First-principles data

Formula; Symmetry; Case; Method; Remark; ²⁵Mg isotropic hyperfine coupling constant [MHz]; Dipolar hyperfine constant b(²⁵Mg) with A∥ = a + 2b [MHz]
MgO; Fm-3m; vacancy of Mg, charge 0, spin 1, about D4h symmetry, nucleus: Mg with 6 O at 2.01 to 2.23 Å, 2.23 Å from the atom with the most spin, mean of 2 alike; r²SCAN on HSE06 geometries; "HSE06, which gave the structure, may spread the hole too far; the isotropic part lacks core polarization"; 2.18; -0.33
tetragonal SrTiO3; -; magnesium substitutional on titanium, charge -1, spin 1/2, about C1 symmetry, nucleus: Mg with 6 O at 2.02 to 2.10 Å, part of the defect, 2.1 Å from the atom with the most spin; DD-PBE0 on HSE06 geometries; "this charge is never the stable one; some of the distortion may be the host's own; the isotropic part lacks core polarization"; 0.64; -0.42
alpha-quartz SiO2; -; pair made of a magnesium substitutional on silicon and a carbon substitutional on oxygen, charge -1, spin 1/2, about C1 symmetry, nucleus: Mg with 3 O at 1.85 to 2.41 Å and 1 C at 2.06 Å, part of the defect, 2.06 Å from the atom with the most spin; DD-PBE0 on HSE06 geometries; the isotropic part lacks core polarization; 8.96; -0.33
β-Si3N4; -; magnesium substitutional on silicon, charge 0, spin 1, about Cs symmetry, nucleus: Mg with 4 N at 1.91 to 2.02 Å, part of the defect, 1.98 Å from the atom with the most spin; HSE06; the isotropic part lacks core polarization; 3.06; -0.10
corundum (Al2O3); -; pair made of the hydrogen interstitial and a magnesium substitutional on aluminum, charge +2, spin 1, about C1 symmetry, nucleus: Mg with 6 O at 1.89 to 2.18 Å, part of the defect, 3.32 Å from the atom with the most spin; DD-PBE0 on HSE06 geometries; the isotropic part lacks core polarization; 0.07; -0.08
4H-SiC; P63mc; Mg on Si's site next to a vacancy of Si, 4H polytype, charge +1, spin 3/2, on the quasi-cubic site of Si and the quasi-cubic site of Si, about C1 symmetry, nucleus: Mg with 4 C at 2.10 to 2.49 Å, part of the defect, 3.6 Å from the atom with the most spin; DD-PBE0 on HSE06 geometries; "a state with opposed spins is lower; the ground state is unsure; the isotropic part lacks core polarization"; 2.88; -0.97